butanal adsorbed on β-Si3N4(0001) with 6.0 NH2 and 6.0 NH per nm², molecular adsorbate, areal density 0.67 nm⁻² / HSE06-D3//r2SCAN+rVV10 (remark: not checked against measurements; at best metastable, as a reacted form is lower in r2SCAN+rVV10) / adsorption energy (negative if bound): -0.53 eV